First-principles data

two WSSe layers stacked halfway between AbA BcB and AbA CaC, the top one S-W-Se and the bottom one Se-W-S from below, compressive normal stress of 2 GPa across the layers, letters run bottom to top, capital letters denote anions / optB86b-vdW (remark: not checked against measurements; sensitive to the choice of valence shells) / energy (enthalpy) relative to AbA BcB stacking: 28.06 meV per unit cell / interlayer spacing between the facing atomic planes: 2.930 Å